Computed values

| Crystal | Symmetry | Method | Remark | Result |
|---|---|---|---|---|
| TaV₅C₄ | C2/m, monoclinic | r2SCAN | - | net magnetization 0.00 Bohr magnetons per atom |
| TaN(10-10) (P-62m)/MgO(100) (Fm-3m), coincidence cell 2 | - | r2SCAN+rVV10 with HSE06 band edges | this method failed a lab check: a barrier's change between two metals on one substrate | n-type Schottky barrier height 2.46 eV |
| HfNiAl | P-62m, hexagonal | r2SCAN | - | ρ_calc 9.48 g/cc; ΔE vs. competing phases -66 meV/atom; cohesive energy E_c 5.54 eV atom⁻¹; density of states at the Fermi level 0.33 per eV per atom |
| SiO₂(10-11) (P3₂21) on a GeO₂(01-11) (P3₁21) substrate, coincidence cell 4 | - | r2SCAN+rVV10 | - | minimum interfacial distance 1.62 angstrom |
| Pnnm CaCl2(010) on P4/nmm SrHCl(001) | - | r2SCAN+rVV10 with HSE06 band edges | - | valence band offset (CaCl₂ relative to SrHCl) -1.37 eV; conduction band offset (CaCl₂ relative to SrHCl) 0.634 eV |
| YTaO₄(001) (P2/c) on a GaP(110) (F-43m) substrate | - | r2SCAN+rVV10 | - | W_sep 0.756 J m⁻²; minimum interfacial distance 1.92 angstrom; interface dipole -0.656 eV |
| NiAl(110) (Pm-3m) on a SrTiO₃(110) (Pm-3m) substrate | - | r2SCAN+rVV10 | this method failed a lab check: work of separation | W_sep 1.34 J m⁻² |
| Y(0001) deposited on scheelite-type LiYF₄(112) | - | r2SCAN+rVV10 | - | equilibrium interfacial distance d_0 2.26 angstrom |